crystal, space group, case, functional, remark, result
diamond-cubic Ge, Fd-3m, "vacancy of Ge next to interstitial Li, net spin 1 μB at charge -2 and 0 μB at charge -3", DD-r2SCAN, such values missed their lab check, "effective phonon energy (charge -2, along the -2/-3 configuration coordinate) 11 meV; relaxation energy (charge -3, from the geometry of charge -2) 0.22 eV; Huang Rhys factor (charge -3, from the geometry of charge -2) 15; effective phonon energy (charge -3, along the -2/-3 configuration coordinate) 15 meV"
HfZrO4, Pc, "interstitial N, net spin 1 μB at charge +4 and 0 μB at charge +3, in a metastable form at charge +3", DD-r2SCAN, one charge is never the lowest (negative U); an unsure charge correction; such values missed their lab check, "effective phonon energy (charge +4, along the +4/+3 configuration coordinate) 35 meV; relaxation energy (charge +3, from the geometry of charge +4) 2.03 eV; Huang Rhys factor (charge +3, from the geometry of charge +4) 45; effective phonon energy (charge +3, along the +4/+3 configuration coordinate) 42 meV; emission width at 0 K (electron capture at charge +4) 0.67 eV"
beta-silicon nitride, -, "C_Si–Al_Si center, net magnetization 1 μB (q = 0), 0 μB (q = -1), metastable geometry for q = 0", r2SCAN, such values missed their lab check, "effective phonon energy (charge 0, along the 0/-1 configuration coordinate) 52 meV; relaxation energy (charge -1, from the geometry of charge 0) 0.75 eV; Huang Rhys factor (charge -1, from the geometry of charge 0) 9.1; effective phonon energy (charge -1, along the 0/-1 configuration coordinate) 72 meV; emission width at 0 K (electron capture at charge 0) 0.64 eV"
bixbyite In2O3, Ia-3, "Mg on In's site, on the In site with 6 O neighbours at a mean 2.19 Å, net spin 2 μB at charge +1 and 1 μB at charge 0", HSE06, the same atoms are lower as another defect; such values missed their lab check, "effective phonon energy (charge +1, along the +1/0 configuration coordinate) 22 meV; relaxation energy (charge 0, from the geometry of charge +1) 1.22 eV; Huang Rhys factor (charge 0, from the geometry of charge +1) 38; effective phonon energy (charge 0, along the +1/0 configuration coordinate) 29 meV; emission width at 0 K (electron capture at charge +1) 0.48 eV"